Within WC, fcc Ir (+1.5% biaxial strain in the (001) plane) is found to have a basal-plane resistivity scaling figure of merit (ρ$_{0λ}$) of 3.633 10⁻¹⁶ Ω m² and a product of resistivity and electron mean free path along the c direction of 3.864 10⁻¹⁶ Ω m². D022 TaAl$_{3}$ in I4/mmm was studied in GGA-PBEsol, where its basal-plane resistivity scaling figure of merit (ρ$_{0λ}$) equals 56.78 10⁻¹⁶ Ω m² and its product of resistivity and electron mean free path along the c direction equals 39.76 10⁻¹⁶ Ω m².